Computed values

We ran r2SCAN on L10 martensite Ni2FeGa and found that its net magnetic moment μ is 1.04 μB per atom. Measurements on Ni2FeGa (orthorhombic martensite) find a saturation moment per atom of 0.792 μB (5 K).
When Ga6Se (space group Pmna, no. 53) is calculated with r2SCAN, the net magnetic moment μ is 0.00 μB per atom.
We ran r2SCAN+U on Sr8Ti5Re3O24 (space group Pm-3m, no. 221) (remark: the magnetic order is undecided) and found that its net magnetic moment μ is 0.07 μB per atom.
When ZrCo2Ag (space group P3, no. 143) is calculated with r2SCAN (remark: the magnetic order is undecided), the net magnetic moment μ is 0.55 μB per atom.
We ran r2SCAN+U on V(OH)2 (space group P-3m1, no. 164) and found that its net magnetic moment μ is 0.00 μB per atom.
When Co9Si (space group Imma, no. 74) is calculated with r2SCAN, the net magnetic moment μ is 1.64 μB per atom.
When magnesium metasilicate (space group Pbcn, no. 60) is calculated with r2SCAN, the net magnetic moment μ is 0.00 μB per atom.
We ran r2SCAN on Cs4BiB3N6 (space group Im-3m) (remark: the magnetic order is undecided) and found that its net magnetic moment μ is 0.14 μB per atom.
We ran r2SCAN on MnFe3SiB4 (space group P42mc, no. 105) and found that its net magnetic moment μ is 0.80 μB per atom.
We ran r2SCAN on Ni9Ge (space group Pmmm, no. 47) (remark: the magnetic order is undecided) and found that its net magnetic moment μ is 0.55 μB per atom.
We ran r2SCAN+U on Ti2O3 (space group Cc) and found that its net magnetic moment μ is 0.00 μB per atom.
We ran HSE06+D3 on Mn(O2)(OH)2·4H2O (space group C2/c, no. 15) and found that its net magnetic moment μ is 0.00 μB per atom.
We ran r2SCAN+rVV10 on GeSe3S (space group Pbcm) and found that its net magnetic moment μ is 0.00 μB per atom.
We ran r2SCAN on TiPd3Si3 (space group Pm, no. 6) and found that its net magnetic moment μ is 0.00 μB per atom.
We ran r2SCAN on Sc2Mg2N (space group P-3m1, no. 164) (remark: the magnetic order is undecided) and found that its net magnetic moment μ is 0.18 μB per atom.
We ran r2SCANh on Mn2TcO6 (space group P-31m) and found that its net magnetic moment μ is 0.00 μB per atom.
We ran r2SCAN+U on CaCu3SnTc3O12 (space group R-3) (remark: the magnetic order is undecided) and found that its net magnetic moment μ is 0.00 μB per atom.
When MoMnC (space group P2/m) is calculated with r2SCAN, the net magnetic moment μ is 0.00 μB per atom.
When Tm4OsTe (space group Pnma, no. 62) is calculated with r2SCAN (remark: 4f moments left out), the net magnetic moment μ is 0.00 μB per atom.
We ran r2SCAN on TiW3N4 (space group Pm-3m, no. 221) and found that its net magnetic moment μ is 0.00 μB per atom.
When BaYCuO3 (space group P63/mmc) is calculated with r2SCAN, the net magnetic moment μ is 0.00 μB per atom.
We ran r2SCAN+rVV10 on MgIn2As2 (space group R-3m) and found that its net magnetic moment μ is 0.00 μB per atom.
We ran r2SCAN on Ca2VO4F (space group P21/c, no. 14) and found that its net magnetic moment μ is 0.00 μB per atom.
When FeVO4 (space group P21) is calculated with r2SCAN+U, the net magnetic moment μ is 0.00 μB per atom.
When Mg5P2Te2 (space group P42/nmc) is calculated with r2SCAN+rVV10, the net magnetic moment μ is 0.00 μB per atom.
We ran r2SCAN on FeCo2Ga4 (space group R-3m, no. 166) (remark: the magnetic order is undecided) and found that its net magnetic moment μ is 0.00 μB per atom.
When Zr3Ti2Mn3 (space group R-3m, no. 166) is calculated with r2SCAN, the net magnetic moment μ is 0.11 μB per atom.
When In2GaVO6 (space group P-6m2, no. 187) is calculated with r2SCAN (remark: the magnetic order is undecided), the net magnetic moment μ is 0.20 μB per atom.
When ZnMnCrTe3 (space group P3m1, no. 156) is calculated with r2SCAN+rVV10, the net magnetic moment μ is 0.73 μB per atom.
When Ca2La4Ni3N6 (space group Immm) is calculated with r2SCAN (remark: the magnetic order is undecided), the net magnetic moment μ is 0.00 μB per atom.
When BaNiTe3 (space group P21/m) is calculated with r2SCAN, the net magnetic moment μ is 0.00 μB per atom.
We ran r2SCAN on MoSi3 (space group P-1, no. 2) and found that its net magnetic moment μ is 0.00 μB per atom.